NaSbSeTe (R3m) | WC (remark: doubtful: it includes the strain energy of another functional's geometry) | formation energy: -0.5 eV per atom
ilmenite-type magnesium metastannate (R-3), at p = 3 GPa | DFT-PBE | mean atomic volume: 11 A^3/atom
Fe5Ni (R-3m) | DFT-PBE | magnetic moment: 2.3 μB/atom
Sr2ZrSnO6 (I4/m) | DFT (r2SCAN) | mean atomic volume: 14 A^3/atom